Computed values

| Compound | System | Theory | Remark | Switching barrier [meV per formula unit] |
|---|---|---|---|---|
| In-doped wurtzite AlN with In on 33.3% of cation sites | film orientation (0001), biaxial strain 0%, one Al$_{32}$In$_{16}$N$_{48}$ SQS, switching path: uniform, via layered hexagonal | HSE06 on r2SCAN+rVV10 geometries | not checked against measurements | 517.5 |
| Y-doped wurtzite Al$_{0.75}$Sc$_{0.25}$N with Y on 8.33% of cation sites | (0001) film, ε$_{xx}$ = ε$_{yy}$ = -2%, single SQS cell (Al$_{32}$Sc$_{12}$Y$_4$N$_{48}$), lowest unconstrained switching pathway found, 48 f.u. switched | HSE06 on r2SCAN+rVV10 geometries | not checked against measurements | 64.9 |